Relaxed structures from a DFT study of these cases:
- the etch step (*Ge)2SiCl2 + H(g) → (*Ge)SiHCl2 + *Ge• (H• breaking the Si-Ge back bond, from the Si side; once the site has reacted with 1 Cl2) on Si0.5Ge0.5(100)-(2×1), with one Cl on each dimer atom
- the etch step H(g) → H (on the site's neighbour Ge), with the surface's Si-Ge parted (the first reaction of H• near the Si-Ge back bond of (*Ge)2SiCl2; once the site has reacted with 1 Cl2) on Si0.5Ge0.5(100)-(2×1), with one Cl on each dimer atom

They can include metastable forms, forms that only their symmetry keeps from distorting, and reference structures, such as a clean host or a free molecule. Many lattices were held, and may come from another functional. Learned potentials proposed many of the starting structures, and made any amorphous part.

A slab (10 Cl, 28 Ge, 17 H and 28 Si atoms, net moment 1 μB), relaxed in r2SCAN+rVV10 with the first 32 atoms held:
83
Lattice="11.0667 0 0 0 11.0667 0 0 0 25" pbc="T T F"
H 3.596 0.844 6.008
H 9.13 0.837 6.005
H 4.705 1.918 6.013
H 10.255 1.961 6.027
H 0.814 3.578 6.035
H 6.37 3.603 6.013
H 1.926 4.693 6.019
H 7.489 4.716 6.039
H 9.122 6.337 6.039
H 3.593 6.367 6
H 4.722 7.495 6.027
H 10.248 7.492 6.04
H 0.82 9.111 6.042
H 6.348 9.117 6.04
H 1.931 10.231 6.012
H 7.464 10.232 6.009
Ge 2.767 0 6.954
Ge 8.3 0 6.954
Si 0 2.767 6.954
Ge 5.533 2.767 6.954
Ge 2.767 5.533 6.954
Si 8.3 5.533 6.954
Si 0 8.3 6.954
Si 5.533 8.3 6.954
Si 1.383 1.383 8.337
Ge 6.917 1.383 8.337
Si 4.15 4.15 8.337
Ge 9.683 4.15 8.337
Si 1.383 6.917 8.337
Si 6.917 6.917 8.337
Ge 4.15 9.683 8.337
Ge 9.683 9.683 8.337
Si 2.709 2.806 9.664
Si 0.053 5.505 9.702
Ge 5.579 5.516 9.745
Ge 2.754 8.28 9.737
Si 8.249 8.289 9.683
Si 5.538 11.048 9.713
Ge 0 0.052 9.756
Ge 8.319 2.768 9.784
Ge 4.091 1.382 10.983
Ge 9.654 6.882 10.992
Si 1.354 4.113 11.132
Si 1.402 9.71 11.058
Si 9.71 1.434 11.191
Si 6.988 4.172 11.164
Ge 4.171 6.913 11.192
Ge 6.893 9.654 11.153
Ge 11.02 8.334 12.339
Ge 5.49 2.777 12.382
Si 2.768 11.042 12.393
Si 8.38 5.551 12.52
Ge 8.301 0.053 12.551
Si 0.008 2.758 12.591
Ge 2.718 5.505 12.569
Si 5.521 8.293 12.638
Si 1.418 1.285 13.823
Si 9.776 9.739 13.791
Ge 6.754 1.366 13.91
Si 6.943 6.824 13.876
Ge 1.223 6.94 13.854
Si 4.075 9.732 13.874
Ge 4.177 4.116 13.96
Ge 9.738 4.195 14.066
Ge 3.249 2.162 15.111
Ge 7.682 3.231 15.127
Ge 8.466 8.244 15.07
Ge 2.189 8.829 15.075
Si 0.469 10.599 15.075
Si 4.943 0.418 15.168
Si 6.023 5.067 15.159
H 0.291 2.746 16.05
Si 11.013 4.182 16.134
Cl 1.693 5.263 16.247
Cl 9.956 7.251 16.315
Cl 7.327 9.318 16.54
Cl 10.951 0.001 16.981
Cl 7.786 2.4 17.138
Cl 5.581 5.616 17.081
Cl 2.716 8.397 17.136
Cl 5.061 0.11 17.184
Cl 2.775 2.403 17.225
Cl 10.13 4.478 17.934

A slab (10 Cl, 28 Ge, 17 H and 28 Si atoms, net moment 1 μB), relaxed in r2SCAN+rVV10 with the first 32 atoms held:
83
Lattice="11.0667 0 0 0 11.0667 0 0 0 25" pbc="T T F"
H 3.596 0.844 6.008
H 9.13 0.837 6.005
H 4.705 1.918 6.013
H 10.255 1.961 6.027
H 0.814 3.578 6.035
H 6.37 3.603 6.013
H 1.926 4.693 6.019
H 7.489 4.716 6.039
H 9.122 6.337 6.039
H 3.593 6.367 6
H 4.722 7.495 6.027
H 10.248 7.492 6.04
H 0.82 9.111 6.042
H 6.348 9.117 6.04
H 1.931 10.231 6.012
H 7.464 10.232 6.009
Ge 2.767 0 6.954
Ge 8.3 0 6.954
Si 0 2.767 6.954
Ge 5.533 2.767 6.954
Ge 2.767 5.533 6.954
Si 8.3 5.533 6.954
Si 0 8.3 6.954
Si 5.533 8.3 6.954
Si 1.383 1.383 8.337
Ge 6.917 1.383 8.337
Si 4.15 4.15 8.337
Ge 9.683 4.15 8.337
Si 1.383 6.917 8.337
Si 6.917 6.917 8.337
Ge 4.15 9.683 8.337
Ge 9.683 9.683 8.337
Ge 0.016 0.019 9.747
Si 2.725 2.808 9.666
Si 0.058 5.517 9.696
Si 8.252 8.288 9.683
Si 5.544 11.045 9.711
Ge 8.31 2.775 9.767
Ge 5.536 5.536 9.751
Ge 2.761 8.276 9.756
Ge 4.112 1.382 10.986
Ge 9.659 6.885 10.991
Si 9.71 1.413 11.122
Si 1.386 4.147 11.12
Si 6.945 4.174 11.12
Si 1.406 9.691 11.092
Ge 6.879 9.634 11.154
Ge 4.157 6.92 11.272
Ge 5.477 2.809 12.397
Si 8.375 5.493 12.442
Ge 10.982 8.353 12.385
Si 2.817 11.019 12.391
Ge 8.272 0.086 12.493
Si 0.068 2.703 12.46
Ge 2.657 5.545 12.678
Si 5.582 8.27 12.715
Si 1.484 1.321 13.754
Ge 9.718 4.029 13.849
Si 9.759 9.856 13.776
Ge 6.757 1.38 13.899
Si 7.098 6.794 13.924
Si 4.093 9.719 13.926
Ge 4.207 4.163 14.011
Ge 1.118 7.014 14.006
Si 0.458 10.745 15.046
Ge 3.264 2.192 15.117
Ge 7.762 3.196 15.128
Ge 8.533 8.373 15.147
Ge 2.151 8.928 15.148
Si 4.958 0.45 15.17
Si 6.12 5.052 15.188
Si 10.891 5.457 15.348
Cl 6.952 9.128 16.395
Cl 1.427 4.895 16.469
Cl 10.146 8.341 16.685
Cl 10.947 0.484 16.832
Cl 9.366 5.47 16.764
Cl 5.671 5.545 17.122
Cl 5.21 0.298 17.193
Cl 2.769 2.308 17.23
Cl 8.073 2.471 17.15
Cl 2.684 8.52 17.209
H 10.898 3.02 18.393

A slab (10 Cl, 28 Ge, 17 H and 28 Si atoms, net moment 1 μB), relaxed in r2SCAN+rVV10 with the first 32 atoms held:
83
Lattice="11.0667 0 0 0 11.0667 0 0 0 25" pbc="T T F"
H 3.596 0.844 6.008
H 9.13 0.837 6.005
H 4.705 1.918 6.013
H 10.255 1.961 6.027
H 0.814 3.578 6.035
H 6.37 3.603 6.013
H 1.926 4.693 6.019
H 7.489 4.716 6.039
H 9.122 6.337 6.039
H 3.593 6.367 6
H 4.722 7.495 6.027
H 10.248 7.492 6.04
H 0.82 9.111 6.042
H 6.348 9.117 6.04
H 1.931 10.231 6.012
H 7.464 10.232 6.009
Ge 2.767 0 6.954
Ge 8.3 0 6.954
Si 0 2.767 6.954
Ge 5.533 2.767 6.954
Ge 2.767 5.533 6.954
Si 8.3 5.533 6.954
Si 0 8.3 6.954
Si 5.533 8.3 6.954
Si 1.383 1.383 8.337
Ge 6.917 1.383 8.337
Si 4.15 4.15 8.337
Ge 9.683 4.15 8.337
Si 1.383 6.917 8.337
Si 6.917 6.917 8.337
Ge 4.15 9.683 8.337
Ge 9.683 9.683 8.337
Si 2.726 2.807 9.682
Si 0.069 5.501 9.694
Ge 5.528 5.541 9.733
Ge 2.741 8.277 9.725
Si 8.256 8.3 9.688
Si 5.545 11.056 9.705
Ge 0.012 0.03 9.787
Ge 8.322 2.757 9.769
Ge 4.119 1.376 11.004
Ge 9.674 6.869 10.976
Si 6.925 4.145 11.081
Si 1.391 4.152 11.148
Si 1.4 9.644 11.105
Si 9.714 1.445 11.199
Ge 4.129 6.934 11.211
Ge 6.899 9.682 11.154
Si 8.249 5.564 12.336
Ge 5.529 2.774 12.413
Ge 11.027 8.245 12.427
Si 2.825 10.977 12.373
Si 0.079 2.75 12.549
Ge 8.312 0.077 12.574
Si 5.492 8.34 12.605
Ge 2.716 5.538 12.66
Si 1.47 1.24 13.714
Si 6.921 6.847 13.735
Si 9.796 9.741 13.788
Si 4.152 9.795 13.929
Ge 6.89 1.497 13.994
Ge 4.233 4.129 13.989
Ge 1.235 6.955 14.084
Ge 10.333 3.581 14.683
Ge 3.228 2.16 15.046
Ge 8.344 8.297 14.962
Si 6.119 5.15 15.128
Ge 2.249 8.93 15.143
Si 0.477 10.636 15.056
Si 5.023 0.539 15.195
Ge 7.886 3.426 15.205
H 10.657 2.348 15.563
Si 0.587 5.32 15.793
Cl 2.62 5.334 16.299
Cl 7.047 9.417 16.274
Cl 9.453 7.179 16.453
Cl 10.845 11.031 16.942
Cl 5.799 5.811 17.039
Cl 2.402 2.26 17.06
Cl 5.147 0.423 17.24
Cl 2.707 8.654 17.245
Cl 7.933 2.84 17.306
Cl 10.98 4.997 17.721

A slab (10 Cl, 28 Ge, 17 H and 28 Si atoms, net moment 1 μB), relaxed in r2SCAN+rVV10 with the first 32 atoms held:
83
Lattice="11.0667 0 0 0 11.0667 0 0 0 25" pbc="T T F"
H 3.596 0.844 6.008
H 9.13 0.837 6.005
H 4.705 1.918 6.013
H 10.255 1.961 6.027
H 0.814 3.578 6.035
H 6.37 3.603 6.013
H 1.926 4.693 6.019
H 7.489 4.716 6.039
H 9.122 6.337 6.039
H 3.593 6.367 6
H 4.722 7.495 6.027
H 10.248 7.492 6.04
H 0.82 9.111 6.042
H 6.348 9.117 6.04
H 1.931 10.231 6.012
H 7.464 10.232 6.009
Ge 2.767 0 6.954
Ge 8.3 0 6.954
Si 0 2.767 6.954
Ge 5.533 2.767 6.954
Ge 2.767 5.533 6.954
Si 8.3 5.533 6.954
Si 0 8.3 6.954
Si 5.533 8.3 6.954
Si 1.383 1.383 8.337
Ge 6.917 1.383 8.337
Si 4.15 4.15 8.337
Ge 9.683 4.15 8.337
Si 1.383 6.917 8.337
Si 6.917 6.917 8.337
Ge 4.15 9.683 8.337
Ge 9.683 9.683 8.337
Ge 0.019 0.015 9.749
Si 2.725 2.808 9.664
Si 0.058 5.519 9.699
Ge 5.533 5.537 9.747
Si 8.255 8.289 9.682
Si 5.546 11.043 9.711
Ge 8.312 2.773 9.766
Ge 2.757 8.279 9.761
Ge 4.109 1.379 10.982
Ge 9.664 6.895 10.998
Si 9.718 1.412 11.122
Si 1.387 4.147 11.119
Si 6.942 4.175 11.109
Si 1.401 9.69 11.107
Ge 6.885 9.634 11.154
Ge 4.156 6.921 11.271
Ge 5.479 2.805 12.382
Si 8.363 5.499 12.427
Ge 10.979 8.355 12.417
Si 2.819 11.023 12.398
Ge 8.285 0.082 12.492
Si 0.076 2.7 12.462
Ge 2.659 5.542 12.678
Si 5.586 8.268 12.711
Si 1.493 1.327 13.773
Ge 9.698 4.028 13.817
Si 9.755 9.868 13.812
Ge 6.758 1.376 13.88
Si 7.101 6.797 13.923
Si 4.099 9.713 13.923
Ge 4.218 4.161 13.996
Ge 1.121 6.997 14.027
Ge 3.291 2.196 15.122
Ge 7.761 3.189 15.108
Si 0.478 10.744 15.066
Si 4.974 0.442 15.159
Si 6.124 5.047 15.18
Ge 8.532 8.365 15.172
Ge 2.164 8.917 15.153
Si 10.843 5.447 15.333
Cl 1.31 4.777 16.485
Cl 6.962 9.004 16.494
Cl 9.28 5.511 16.714
Cl 10.198 8.342 16.672
Cl 11.049 0.481 16.878
Cl 8.135 2.448 17.113
Cl 5.654 5.511 17.117
Cl 5.27 0.283 17.174
Cl 2.705 8.51 17.214
Cl 2.905 2.375 17.256
H 3.076 5.284 18.907

A slab (10 Cl, 28 Ge, 17 H and 28 Si atoms, net moment 1 μB), relaxed in r2SCAN+rVV10 with the first 32 atoms held:
83
Lattice="11.0667 0 0 0 11.0667 0 0 0 27.5" pbc="T T F"
H 3.596 0.844 6.008
H 9.13 0.837 6.005
H 4.705 1.918 6.013
H 10.255 1.961 6.027
H 0.814 3.578 6.035
H 6.37 3.603 6.013
H 1.926 4.693 6.019
H 7.489 4.716 6.039
H 9.122 6.337 6.039
H 3.593 6.367 6
H 4.722 7.495 6.027
H 10.248 7.492 6.04
H 0.82 9.111 6.042
H 6.348 9.117 6.04
H 1.931 10.231 6.012
H 7.464 10.232 6.009
Ge 2.767 0 6.954
Ge 8.3 0 6.954
Si 0 2.767 6.954
Ge 5.533 2.767 6.954
Ge 2.767 5.533 6.954
Si 8.3 5.533 6.954
Si 0 8.3 6.954
Si 5.533 8.3 6.954
Si 1.383 1.383 8.337
Ge 6.917 1.383 8.337
Si 4.15 4.15 8.337
Ge 9.683 4.15 8.337
Si 1.383 6.917 8.337
Si 6.917 6.917 8.337
Ge 4.15 9.683 8.337
Ge 9.683 9.683 8.337
Si 2.708 2.8 9.663
Si 0.054 5.497 9.703
Ge 5.574 5.516 9.737
Ge 2.747 8.293 9.738
Si 8.255 8.287 9.677
Si 5.534 11.049 9.713
Ge 11.065 0.051 9.768
Ge 8.33 2.77 9.775
Ge 4.081 1.374 10.988
Ge 9.653 6.876 10.986
Si 1.343 4.086 11.135
Si 6.99 4.17 11.137
Si 1.393 9.706 11.083
Ge 6.906 9.661 11.14
Si 9.724 1.461 11.2
Ge 4.179 6.934 11.176
Ge 5.519 2.761 12.353
Ge 11.025 8.295 12.361
Si 2.743 11.059 12.422
Ge 8.312 0.073 12.53
Ge 2.732 5.484 12.513
Si 8.362 5.547 12.496
Si 5.537 8.309 12.623
Si 0.01 2.758 12.656
Ge 1.247 6.867 13.839
Si 9.79 9.766 13.77
Si 1.414 1.281 13.926
Ge 6.751 1.352 13.915
Ge 4.21 4.132 13.882
Si 6.941 6.826 13.855
Si 4.088 9.735 13.852
Ge 9.67 4.208 14.076
Ge 8.444 8.294 15.017
Ge 2.242 8.741 15.021
Ge 3.291 2.242 15.091
Ge 7.63 3.232 15.137
Si 6.009 5.087 15.144
Si 0.52 10.493 15.107
Si 4.914 0.428 15.163
Cl 10.162 7.427 16.101
Si 10.694 4.568 16.253
H 0.934 5.248 16.333
Cl 11.012 2.554 16.516
Cl 7.371 9.277 16.598
Cl 5.599 5.692 17.05
Cl 3.113 2.926 17.149
Cl 2.753 8.164 17.052
Cl 0.043 10.621 17.096
Cl 4.944 0.051 17.173
Cl 7.623 2.424 17.161
Cl 9.53 5.007 17.874

A slab (10 Cl, 28 Ge, 17 H and 28 Si atoms, net moment 1 μB), relaxed in r2SCAN+rVV10 with the first 32 atoms held:
83
Lattice="11.0667 0 0 0 11.0667 0 0 0 27.5" pbc="T T F"
H 3.596 0.844 6.008
H 9.13 0.837 6.006
H 4.704 1.918 6.013
H 10.255 1.961 6.027
H 0.814 3.578 6.035
H 6.37 3.603 6.013
H 1.926 4.693 6.019
H 7.489 4.716 6.039
H 9.122 6.337 6.039
H 3.593 6.368 6
H 4.722 7.494 6.027
H 10.248 7.492 6.04
H 0.82 9.111 6.042
H 6.348 9.117 6.04
H 1.931 10.231 6.012
H 7.464 10.232 6.009
Ge 2.767 0 6.954
Ge 8.3 0 6.954
Si 0 2.767 6.954
Ge 5.533 2.767 6.954
Ge 2.767 5.533 6.954
Si 8.3 5.533 6.954
Si 0 8.3 6.954
Si 5.533 8.3 6.954
Si 1.383 1.383 8.337
Ge 6.917 1.383 8.337
Si 4.15 4.15 8.337
Ge 9.683 4.15 8.337
Si 1.383 6.917 8.337
Si 6.917 6.917 8.337
Ge 4.15 9.683 8.337
Ge 9.683 9.683 8.337
Si 2.722 2.819 9.662
Si 0.059 5.511 9.7
Ge 5.53 5.535 9.717
Ge 2.73 8.292 9.738
Si 8.267 8.306 9.68
Si 5.545 11.054 9.71
Ge 0.022 0.001 9.784
Ge 8.335 2.74 9.778
Ge 4.105 1.393 10.978
Ge 9.673 6.901 10.988
Si 1.377 4.136 11.129
Si 6.931 4.159 11.054
Ge 6.915 9.673 11.149
Si 9.727 1.389 11.195
Ge 4.131 6.931 11.182
Si 1.396 9.648 11.163
Si 8.266 5.564 12.339
Si 2.775 0.018 12.398
Ge 5.544 2.765 12.369
Si 0.035 2.753 12.532
Ge 11.034 8.219 12.517
Ge 8.354 0.006 12.614
Ge 2.728 5.523 12.615
Si 5.488 8.338 12.571
Si 6.869 6.839 13.736
Si 1.427 1.323 13.846
Ge 9.649 4.236 13.755
Si 4.159 9.838 13.844
Ge 6.866 1.437 13.941
Ge 4.227 4.109 13.922
Si 9.797 9.667 13.937
Ge 1.327 6.886 14.121
Ge 3.288 2.201 15.112
Ge 7.798 3.377 15.106
Si 6.047 5.108 15.106
Ge 8.354 8.13 15.06
Ge 2.339 8.934 15.078
Si 0.524 10.622 15.121
Si 5.04 0.515 15.167
Cl 0.269 3.863 16.174
H 2.782 5.264 16.152
Si 1.345 5.614 16.183
Cl 9.325 6.594 16.268
Cl 7.226 9.196 16.545
Cl 0.035 0.066 17.044
Cl 5.611 5.697 17.016
Cl 3.156 8.729 17.087
Cl 5.355 0.396 17.184
Cl 2.991 2.613 17.231
Cl 8.241 2.873 17.168
Cl 0.973 6.455 17.99

A slab (10 Cl, 28 Ge, 17 H and 28 Si atoms, net moment 1 μB), relaxed in r2SCAN+rVV10 with the first 32 atoms held:
83
Lattice="11.0667 0 0 0 11.0667 0 0 0 27.5" pbc="T T F"
H 3.596 0.844 6.008
H 9.13 0.837 6.005
H 4.705 1.918 6.013
H 10.255 1.961 6.027
H 0.814 3.578 6.035
H 6.37 3.603 6.013
H 1.926 4.693 6.019
H 7.489 4.716 6.039
H 9.122 6.337 6.039
H 3.593 6.367 6
H 4.722 7.495 6.027
H 10.248 7.492 6.04
H 0.82 9.111 6.042
H 6.348 9.117 6.04
H 1.931 10.231 6.012
H 7.464 10.232 6.009
Ge 2.767 0 6.954
Ge 8.3 0 6.954
Si 0 2.767 6.954
Ge 5.533 2.767 6.954
Ge 2.767 5.533 6.954
Si 8.3 5.533 6.954
Si 0 8.3 6.954
Si 5.533 8.3 6.954
Si 1.383 1.383 8.337
Ge 6.917 1.383 8.337
Si 4.15 4.15 8.337
Ge 9.683 4.15 8.337
Si 1.383 6.917 8.337
Si 6.917 6.917 8.337
Ge 4.15 9.683 8.337
Ge 9.683 9.683 8.337
Si 2.725 2.817 9.666
Si 0.068 5.508 9.699
Ge 5.529 5.538 9.723
Ge 2.733 8.286 9.737
Si 8.263 8.302 9.678
Si 5.539 11.059 9.712
Ge 0.019 0.01 9.781
Ge 8.322 2.75 9.775
Ge 4.104 1.397 10.994
Ge 9.671 6.891 10.976
Si 1.396 4.146 11.136
Si 6.923 4.158 11.068
Si 1.398 9.651 11.142
Ge 6.897 9.662 11.142
Si 9.716 1.405 11.185
Ge 4.124 6.927 11.198
Si 8.295 5.542 12.346
Ge 5.517 2.793 12.402
Si 2.777 11.064 12.398
Si 0.043 2.766 12.513
Ge 11.032 8.227 12.478
Ge 8.327 0.016 12.575
Si 5.482 8.326 12.592
Ge 2.746 5.517 12.663
Si 6.891 6.817 13.726
Si 1.416 1.326 13.8
Ge 9.703 4.244 13.781
Ge 6.849 1.425 13.921
Si 9.782 9.686 13.865
Si 4.151 9.831 13.882
Ge 4.239 4.128 14.029
Ge 1.314 6.923 14.094
Ge 8.332 8.187 15.009
Ge 3.236 2.18 15.113
Ge 7.856 3.318 15.078
Si 6.158 5.08 15.143
Ge 2.273 8.994 15.096
Si 0.46 10.664 15.073
Si 5.023 0.533 15.179
Si 1.048 5.977 16.287
Cl 9.26 6.768 16.375
Cl 7.104 9.307 16.375
Cl 0.097 4.196 16.594
Cl 3.026 5.614 16.669
Cl 10.918 0.061 16.97
Cl 8.245 2.731 17.13
Cl 6.065 5.641 17.11
Cl 5.331 0.472 17.202
Cl 2.672 2.319 17.201
Cl 2.841 8.941 17.202
H 0.66 6.954 17.308

A slab (10 Cl, 28 Ge, 17 H and 28 Si atoms, net moment 1 μB), relaxed in r2SCAN+rVV10 with the first 32 atoms held:
83
Lattice="11.0667 0 0 0 11.0667 0 0 0 27.5" pbc="T T F"
H 3.596 0.844 6.008
H 9.13 0.837 6.005
H 4.705 1.918 6.013
H 10.255 1.961 6.027
H 0.814 3.578 6.035
H 6.37 3.603 6.013
H 1.926 4.693 6.019
H 7.489 4.716 6.039
H 9.122 6.337 6.039
H 3.593 6.367 6
H 4.722 7.495 6.027
H 10.248 7.492 6.04
H 0.82 9.111 6.042
H 6.348 9.117 6.04
H 1.931 10.231 6.012
H 7.464 10.232 6.009
Ge 2.767 0 6.954
Ge 8.3 0 6.954
Si 0 2.767 6.954
Ge 5.533 2.767 6.954
Ge 2.767 5.533 6.954
Si 8.3 5.533 6.954
Si 0 8.3 6.954
Si 5.533 8.3 6.954
Si 1.383 1.383 8.337
Ge 6.917 1.383 8.337
Si 4.15 4.15 8.337
Ge 9.683 4.15 8.337
Si 1.383 6.917 8.337
Si 6.917 6.917 8.337
Ge 4.15 9.683 8.337
Ge 9.683 9.683 8.337
Si 2.709 2.806 9.662
Si 0.054 5.505 9.701
Ge 5.577 5.517 9.744
Ge 2.754 8.28 9.737
Si 8.249 8.288 9.68
Si 5.538 11.048 9.712
Ge 0 0.052 9.755
Ge 8.321 2.767 9.782
Ge 4.093 1.383 10.982
Ge 9.653 6.882 10.987
Si 1.356 4.111 11.131
Ge 6.891 9.65 11.15
Si 1.405 9.712 11.054
Si 9.71 1.433 11.189
Si 6.988 4.17 11.16
Ge 4.17 6.912 11.194
Ge 11.018 8.338 12.33
Ge 5.492 2.777 12.383
Si 2.77 11.042 12.392
Ge 8.3 0.049 12.545
Si 8.379 5.551 12.513
Si 0.011 2.756 12.587
Ge 2.719 5.501 12.571
Si 5.521 8.292 12.638
Si 1.421 1.286 13.822
Ge 1.222 6.942 13.84
Si 9.777 9.739 13.786
Ge 6.756 1.364 13.908
Si 6.946 6.823 13.872
Si 4.075 9.731 13.873
Ge 4.181 4.116 13.963
Ge 9.742 4.198 14.055
Ge 3.251 2.162 15.112
Ge 7.692 3.229 15.121
Ge 8.469 8.242 15.064
Ge 2.186 8.826 15.066
Si 0.469 10.598 15.071
Si 4.944 0.418 15.168
Si 6.033 5.065 15.16
H 0.298 2.747 16.034
Si 11.022 4.183 16.121
Cl 1.703 5.262 16.233
Cl 9.96 7.253 16.311
Cl 7.331 9.323 16.53
Cl 10.957 11.062 16.98
Cl 7.803 2.4 17.133
Cl 5.603 5.615 17.084
Cl 2.72 8.396 17.126
Cl 5.063 0.111 17.184
Cl 2.773 2.401 17.225
Cl 10.145 4.479 17.923

A slab (10 Cl, 28 Ge, 17 H and 28 Si atoms, net moment 1 μB), relaxed in r2SCAN+rVV10 with the first 32 atoms held:
83
Lattice="11.0667 0 0 0 11.0667 0 0 0 27.5" pbc="T T F"
H 3.596 0.844 6.008
H 9.13 0.837 6.005
H 4.705 1.918 6.013
H 10.255 1.961 6.027
H 0.814 3.578 6.035
H 6.37 3.603 6.013
H 1.926 4.693 6.019
H 7.489 4.716 6.039
H 9.122 6.337 6.039
H 3.593 6.367 6
H 4.722 7.495 6.027
H 10.248 7.492 6.04
H 0.82 9.111 6.042
H 6.348 9.117 6.04
H 1.931 10.231 6.012
H 7.464 10.232 6.009
Ge 2.767 0 6.954
Ge 8.3 0 6.954
Si 0 2.767 6.954
Ge 5.533 2.767 6.954
Ge 2.767 5.533 6.954
Si 8.3 5.533 6.954
Si 0 8.3 6.954
Si 5.533 8.3 6.954
Si 1.383 1.383 8.337
Ge 6.917 1.383 8.337
Si 4.15 4.15 8.337
Ge 9.683 4.15 8.337
Si 1.383 6.917 8.337
Si 6.917 6.917 8.337
Ge 4.15 9.683 8.337
Ge 9.683 9.683 8.337
Si 2.724 2.813 9.671
Si 0.067 5.509 9.695
Ge 5.536 5.538 9.727
Ge 2.748 8.279 9.742
Si 8.254 8.302 9.682
Si 5.536 11.057 9.712
Ge 0.019 0.012 9.776
Ge 8.315 2.763 9.763
Ge 4.1 1.386 11.002
Ge 9.661 6.879 10.971
Si 1.401 4.159 11.134
Si 6.927 4.16 11.079
Si 1.393 9.641 11.128
Si 9.713 1.429 11.156
Ge 4.166 6.941 11.216
Ge 6.885 9.665 11.151
Ge 5.507 2.8 12.403
Si 8.316 5.523 12.373
Si 2.781 11.024 12.395
Ge 8.306 0.066 12.531
Si 0.039 2.77 12.5
Ge 11.001 8.242 12.455
Ge 2.739 5.561 12.643
Si 5.524 8.319 12.66
Si 1.422 1.314 13.752
Ge 9.694 4.209 13.827
Si 6.982 6.813 13.805
Si 9.754 9.753 13.799
Ge 6.818 1.419 13.925
Si 4.106 9.784 13.93
Ge 4.236 4.157 14.01
Ge 1.246 6.936 14.086
H 1.332 3.95 14.909
Si 0.422 10.695 15.043
Ge 3.231 2.185 15.059
Ge 7.815 3.301 15.123
Ge 8.406 8.278 15.062
Si 4.985 0.515 15.188
Si 6.142 5.092 15.165
Ge 2.184 8.974 15.158
Si 1.062 5.163 15.706
Cl 6.971 9.313 16.301
Cl 9.746 7.506 16.578
Cl 2.798 5.666 16.685
Cl 10.808 0.167 16.892
Cl 2.513 2.375 17.103
Cl 6.005 5.698 17.117
Cl 5.214 0.473 17.224
Cl 8.125 2.677 17.174
Cl 10.817 4.619 17.153
Cl 2.65 8.927 17.277
